Relaxed structures from a DFT study of Ru(C6H6) adsorbed on Ru/Si-terminated CsCl-type RuSi(110) precovered with 14.4 Si per nm²

They can include metastable forms and reference structures, such as a clean host or a free molecule. Learned potentials proposed many of the starting structures, and made any amorphous part.

A slab (C6H6Ru33Si46), relaxed in rev-vdW-DF2 with the first 32 atoms held:
91
Lattice="10.1525 0 0 -3.3842 9.5719 0 0 0 25" pbc="T T F"
Ru 0.846 1.196 6
Si 3.384 1.196 6
Ru 5.922 1.196 6
Si 8.46 1.196 6
Si 0 3.59 6
Ru 2.538 3.59 6
Si 5.076 3.59 6
Ru 7.614 3.59 6
Ru -0.846 5.982 6
Si 1.692 5.982 6
Ru 4.23 5.982 6
Si 6.768 5.982 6
Si -1.692 8.375 6
Ru 0.846 8.375 6
Si 3.384 8.375 6
Ru 5.922 8.375 6
Si 0 0 8.072
Ru 2.538 0 8.072
Si 5.076 0 8.072
Ru 7.614 0 8.072
Ru -0.846 2.393 8.072
Si 1.692 2.393 8.072
Ru 4.23 2.393 8.072
Si 6.768 2.393 8.072
Si -1.692 4.786 8.072
Ru 0.846 4.786 8.072
Si 3.384 4.786 8.072
Ru 5.922 4.786 8.072
Ru -2.538 7.179 8.072
Si 0 7.179 8.072
Ru 2.538 7.179 8.072
Si 5.076 7.179 8.072
Si 3.422 1.199 10.132
Si 5.063 3.6 10.128
Ru 7.617 3.58 10.137
Ru -0.841 5.962 10.118
Ru 4.227 5.982 10.121
Si 6.768 5.999 10.107
Si -1.669 8.362 10.11
Ru 0.861 8.367 10.094
Ru 0.842 1.204 10.171
Ru 5.939 1.184 10.161
Si 8.466 1.205 10.223
Si -0.016 3.578 10.215
Ru 2.497 3.608 10.188
Si 1.685 5.973 10.161
Si 3.387 8.364 10.171
Ru 5.888 8.415 10.166
Ru -2.521 7.179 12.14
Si 0 7.17 12.137
Si 1.788 2.265 12.15
Ru 4.269 2.44 12.208
Si 6.739 2.435 12.157
Si 8.431 4.792 12.171
Ru 5.895 4.858 12.164
Ru 2.477 7.153 12.168
Si 5.085 7.171 12.177
Si -3.252 9.532 12.174
Ru -0.766 9.537 12.157
Si 1.727 9.531 12.178
Ru 9.168 2.424 12.321
Ru 0.726 4.808 12.344
Si 3.388 4.788 12.257
Ru 7.569 0.007 12.372
Si 1.083 3.102 14.148
Si 5.678 3.592 14.246
Si 7.131 5.525 14.215
Si 9.32 0.387 14.256
Si 3.858 0.657 14.303
Si 2.959 5.808 14.434
Si 0.655 6.322 14.435
Si 4.28 7.805 14.392
Si -0.799 8.249 14.359
Si 6.163 0.025 14.548
Si 7.404 2.003 14.52
Si 7.037 7.837 14.476
Si 3.45 2.98 14.567
Si -0.876 4.548 14.605
Ru -0.636 2.355 15.452
H 1.742 1.182 16.949
C 0.7 1.262 17.266
C 0.142 2.547 17.523
H -2.89 8.695 17.532
C 0.001 0.09 17.646
H 0.77 3.437 17.562
C 8.921 2.594 17.897
H 8.441 3.561 18.054
C 8.861 0.166 18.153
C 8.226 1.415 18.213
H 4.94 8.833 18.438
H 7.182 1.484 18.524

A slab (C6H6Ru33Si46), relaxed in rev-vdW-DF2 with the first 32 atoms held:
91
Lattice="10.1525 0 0 -3.3842 9.5719 0 0 0 25" pbc="T T F"
Ru 0.846 1.196 6
Si 3.384 1.196 6
Ru 5.922 1.196 6
Si 8.46 1.196 6
Si 0 3.59 6
Ru 2.538 3.59 6
Si 5.076 3.59 6
Ru 7.614 3.59 6
Ru -0.846 5.982 6
Si 1.692 5.982 6
Ru 4.23 5.982 6
Si 6.768 5.982 6
Si -1.692 8.375 6
Ru 0.846 8.375 6
Si 3.384 8.375 6
Ru 5.922 8.375 6
Si 0 0 8.072
Ru 2.538 0 8.072
Si 5.076 0 8.072
Ru 7.614 0 8.072
Ru -0.846 2.393 8.072
Si 1.692 2.393 8.072
Ru 4.23 2.393 8.072
Si 6.768 2.393 8.072
Si -1.692 4.786 8.072
Ru 0.846 4.786 8.072
Si 3.384 4.786 8.072
Ru 5.922 4.786 8.072
Ru -2.538 7.179 8.072
Si 0 7.179 8.072
Ru 2.538 7.179 8.072
Si 5.076 7.179 8.072
Ru 5.906 1.193 10.138
Ru 2.539 3.584 10.116
Si 5.1 3.624 10.132
Ru 7.616 3.589 10.113
Ru 4.232 5.994 10.121
Si 3.36 8.33 10.137
Ru 0.826 8.38 10.129
Ru 5.972 8.369 10.147
Ru 0.868 1.19 10.164
Si 3.406 1.223 10.152
Si 8.433 1.16 10.16
Si -0.028 3.54 10.171
Si 1.65 5.933 10.154
Ru -0.869 6.001 10.182
Si 6.797 6.025 10.169
Si -1.667 8.401 10.21
Si 3.365 4.814 12.14
Si 0.025 0.052 12.217
Ru 9.172 2.288 12.196
Si 1.691 2.365 12.248
Si 6.739 2.416 12.162
Ru 4.281 2.557 12.214
Ru 0.772 4.619 12.202
Si -1.693 4.805 12.224
Ru 5.997 4.875 12.159
Ru 2.419 7.054 12.161
Si -0.026 7.209 12.222
Si 5.099 7.152 12.185
Ru 4.169 9.409 12.152
Si 1.744 9.531 12.171
Ru 2.667 0.123 12.282
Ru -2.493 7.32 12.38
Si 4.196 1.174 14.265
Si 3.441 6.25 14.346
Si 6.489 0.499 14.351
Si -0.111 1.589 14.412
Si 4.072 3.822 14.419
Si 1.251 7.086 14.43
Si 7.84 2.436 14.464
Si 6.476 4.442 14.52
Si -0.106 5.153 14.468
Si 4.595 8.303 14.455
Si 1.459 3.418 14.556
Si 6.902 8.724 14.594
Si -2.2 6.314 14.735
Si -0.421 8.789 14.674
Ru -1.89 8.049 16.338
H 1.956 1.06 17.913
H 9.751 0.192 17.985
H 0.496 9.023 17.977
C -1.616 9.564 18.024
C -0.526 8.648 18.056
C -2.946 9.07 18.052
H 7.874 5.694 18.22
H 0.083 6.554 18.174
C -2.092 6.769 18.191
C -0.754 7.253 18.166
H 5.943 7.291 18.164
C 6.965 7.672 18.167

A slab (C6H6Ru33Si46), relaxed in rev-vdW-DF2 with the first 32 atoms held:
91
Lattice="10.1525 0 0 -3.3842 9.5719 0 0 0 25" pbc="T T F"
Ru 0.846 1.196 6
Si 3.384 1.196 6
Ru 5.922 1.196 6
Si 8.46 1.196 6
Si 0 3.59 6
Ru 2.538 3.59 6
Si 5.076 3.59 6
Ru 7.614 3.59 6
Ru -0.846 5.982 6
Si 1.692 5.982 6
Ru 4.23 5.982 6
Si 6.768 5.982 6
Si -1.692 8.375 6
Ru 0.846 8.375 6
Si 3.384 8.375 6
Ru 5.922 8.375 6
Si 0 0 8.072
Ru 2.538 0 8.072
Si 5.076 0 8.072
Ru 7.614 0 8.072
Ru -0.846 2.393 8.072
Si 1.692 2.393 8.072
Ru 4.23 2.393 8.072
Si 6.768 2.393 8.072
Si -1.692 4.786 8.072
Ru 0.846 4.786 8.072
Si 3.384 4.786 8.072
Ru 5.922 4.786 8.072
Ru -2.538 7.179 8.072
Si 0 7.179 8.072
Ru 2.538 7.179 8.072
Si 5.076 7.179 8.072
Si 3.42 1.232 10.142
Ru 5.909 1.189 10.13
Si 5.09 3.615 10.135
Ru 7.592 3.583 10.145
Ru 4.226 5.98 10.138
Si 6.788 6.018 10.131
Si 3.359 8.335 10.147
Si -1.674 8.41 10.123
Ru 0.843 8.351 10.111
Ru 5.917 8.38 10.127
Ru 0.847 1.197 10.155
Si 8.431 1.162 10.169
Si -0.017 3.547 10.184
Ru 2.538 3.591 10.15
Si 1.673 5.935 10.176
Ru -0.854 5.956 10.168
Si -0.033 7.224 12.127
Si 1.73 9.525 12.15
Si 0.038 0.014 12.2
Ru 2.652 0.082 12.188
Si 1.74 2.349 12.203
Ru 9.177 2.259 12.226
Si 6.775 2.385 12.241
Ru 4.331 2.517 12.212
Si -1.666 4.734 12.17
Ru 5.972 4.945 12.207
Ru 2.394 7.04 12.22
Si 5.069 7.183 12.162
Ru -2.48 7.322 12.201
Ru 4.129 9.429 12.198
Ru 0.764 4.606 12.266
Si 3.424 4.798 12.276
Si 7.299 5.806 14.145
Si 4.093 0.891 14.327
Si 5.998 3.759 14.345
Si 6.493 0.375 14.441
Si -0.06 1.193 14.42
Si 0.915 6.678 14.387
Si 4.502 8.067 14.437
Si -0.681 8.527 14.431
Si 7.981 2.262 14.532
Si 1.279 3.141 14.472
Si 3.688 3.28 14.539
Si -0.424 4.738 14.518
Si 3.22 6.057 14.48
Si 7.038 8.216 14.496
Ru 7.839 4.248 15.939
H 5.854 5.969 17.551
H -1.933 6.815 17.631
H 5.401 3.504 17.675
C 6.427 3.873 17.732
C 6.682 5.267 17.659
C 8.019 5.745 17.709
H 7.305 1.881 17.778
H -0.474 2.722 17.806
C 7.503 2.954 17.78
C 8.848 3.429 17.797
C -1.058 4.828 17.785
H -0.031 5.196 17.773

A slab (C6H6Ru33Si46), relaxed in rev-vdW-DF2 with the first 32 atoms held:
91
Lattice="10.1525 0 0 -3.3842 9.5719 0 0 0 25" pbc="T T F"
Ru 0.846 1.196 6
Si 3.384 1.196 6
Ru 5.922 1.196 6
Si 8.46 1.196 6
Si 0 3.59 6
Ru 2.538 3.59 6
Si 5.076 3.59 6
Ru 7.614 3.59 6
Ru -0.846 5.982 6
Si 1.692 5.982 6
Ru 4.23 5.982 6
Si 6.768 5.982 6
Si -1.692 8.375 6
Ru 0.846 8.375 6
Si 3.384 8.375 6
Ru 5.922 8.375 6
Si 0 0 8.072
Ru 2.538 0 8.072
Si 5.076 0 8.072
Ru 7.614 0 8.072
Ru -0.846 2.393 8.072
Si 1.692 2.393 8.072
Ru 4.23 2.393 8.072
Si 6.768 2.393 8.072
Si -1.692 4.786 8.072
Ru 0.846 4.786 8.072
Si 3.384 4.786 8.072
Ru 5.922 4.786 8.072
Ru -2.538 7.179 8.072
Si 0 7.179 8.072
Ru 2.538 7.179 8.072
Si 5.076 7.179 8.072
Ru 0.83 1.208 10.105
Si 3.406 1.229 10.123
Ru 2.557 3.579 10.136
Ru 7.607 3.579 10.128
Si -1.684 8.403 10.134
Ru 0.853 8.355 10.119
Ru 5.917 8.366 10.12
Ru 5.912 1.187 10.154
Si 8.435 1.154 10.16
Si -0.014 3.552 10.159
Si 5.094 3.61 10.18
Si 1.665 5.949 10.185
Ru -0.862 5.973 10.157
Ru 4.216 5.98 10.162
Si 6.784 6.007 10.179
Si 3.354 8.327 10.175
Ru 2.578 0.093 12.102
Si -0.006 0.034 12.159
Ru 9.23 2.283 12.19
Si 6.772 2.407 12.176
Ru 0.798 4.643 12.198
Si -1.677 4.792 12.204
Si 3.368 4.792 12.216
Ru 5.984 4.855 12.207
Si 5.081 7.146 12.212
Si -0.042 7.234 12.186
Ru -2.514 7.322 12.233
Ru 4.164 9.405 12.22
Si 1.705 9.565 12.22
Si 1.713 2.392 12.252
Ru 4.272 2.48 12.259
Ru 2.402 7.047 12.256
Si 0.132 1.616 14.398
Si 8.056 2.347 14.446
Si -0.301 5.294 14.409
Si 7.672 6.18 14.434
Si 6.689 0.452 14.482
Si 4.451 1.198 14.495
Si 4.352 3.556 14.508
Si 0.99 7.268 14.48
Si 4.712 8.184 14.534
Si -2.927 8.622 14.508
Si -0.52 9.079 14.468
Si 1.359 3.693 14.595
Si 6.576 4.169 14.561
Si 3.155 6.365 14.585
Ru 2.982 4.539 16.079
H 3.124 2.042 17.835
H 0.899 3.2 17.848
H 5.235 3.399 17.784
C 4.268 3.902 17.84
H 5.124 5.907 17.798
H 2.889 7.053 17.82
C 3.074 3.131 17.879
C 1.817 3.789 17.876
C 1.743 5.21 17.911
C 4.208 5.317 17.856
H 0.774 5.71 17.891
C 2.939 5.964 17.864

A slab (C6H6Ru33Si46), relaxed in rev-vdW-DF2 with the first 32 atoms held:
91
Lattice="10.1525 0 0 -3.3842 9.5719 0 0 0 25" pbc="T T F"
Ru 0.846 1.196 6
Si 3.384 1.196 6
Ru 5.922 1.196 6
Si 8.46 1.196 6
Si 0 3.59 6
Ru 2.538 3.59 6
Si 5.076 3.59 6
Ru 7.614 3.59 6
Ru -0.846 5.982 6
Si 1.692 5.982 6
Ru 4.23 5.982 6
Si 6.768 5.982 6
Si -1.692 8.375 6
Ru 0.846 8.375 6
Si 3.384 8.375 6
Ru 5.922 8.375 6
Si 0 0 8.072
Ru 2.538 0 8.072
Si 5.076 0 8.072
Ru 7.614 0 8.072
Ru -0.846 2.393 8.072
Si 1.692 2.393 8.072
Ru 4.23 2.393 8.072
Si 6.768 2.393 8.072
Si -1.692 4.786 8.072
Ru 0.846 4.786 8.072
Si 3.384 4.786 8.072
Ru 5.922 4.786 8.072
Ru -2.538 7.179 8.072
Si 0 7.179 8.072
Ru 2.538 7.179 8.072
Si 5.076 7.179 8.072
Si 3.411 1.238 10.144
Si -0.012 3.546 10.12
Ru 2.559 3.6 10.124
Si 5.1 3.621 10.107
Ru 7.618 3.56 10.12
Ru -0.866 5.978 10.13
Si 6.801 6.023 10.129
Ru 0.868 1.205 10.189
Ru 5.911 1.179 10.151
Si 8.447 1.158 10.162
Si 1.666 5.941 10.154
Ru 4.222 6.002 10.16
Si 3.364 8.333 10.174
Si -1.683 8.411 10.153
Ru 0.808 8.374 10.154
Ru 5.91 8.402 10.15
Si 6.764 2.396 12.125
Ru 0.735 4.596 12.148
Si -1.674 4.735 12.14
Si 1.747 9.439 12.126
Si 0.026 0 12.225
Ru 4.324 2.567 12.203
Si 3.397 4.795 12.218
Ru 6.015 4.893 12.173
Si -0.055 7.127 12.185
Si 5.147 7.156 12.167
Ru -2.477 7.314 12.209
Ru 2.677 0.174 12.31
Ru 9.175 2.263 12.269
Si 1.804 2.4 12.258
Ru 2.344 7.003 12.256
Ru 4.127 9.407 12.267
Si 4.229 0.932 14.13
Si 0.549 3.194 14.206
Si 7.335 5.579 14.245
Si 7.822 1.896 14.369
Si 6.023 3.591 14.367
Si -0.469 5.214 14.402
Si 4.421 7.751 14.432
Si 3.649 3.472 14.525
Si 2.97 5.909 14.496
Si 0.911 7.143 14.508
Si -1.04 8.745 14.545
Si 6.394 0.039 14.55
Si -0.171 0.858 14.574
Si 6.871 7.85 14.55
Ru 2.135 1.592 14.93
H 3.447 0.792 17.254
C 2.37 0.961 17.253
C 1.865 2.291 17.252
H 2.555 3.134 17.261
C 0.502 2.512 17.596
H 0.12 3.534 17.617
C -1.88 9.463 17.622
H -1.476 8.45 17.678
C 0.177 0.129 17.918
C -0.328 1.453 17.9
H 8.778 1.635 18.152
H 6.289 8.873 18.192
